Computed values

Compound  Case  Functional  Remark  Vertical emission energy if radiative (electron capture at charge 0) [eV]  Vertical photoionization energy (electron release from charge -1) [eV]
m-hafnium oxide  nearest-neighbor Vac_O–Sc_Hf pair, 4-coordinate O site, mean O–Hf bond length 2.20 Å, spin-only moments 1 μB (charge 0) and 0 μB (charge -1), charge 0 in a higher-lying local minimum  HISS  such values missed their lab check  0.88  2.98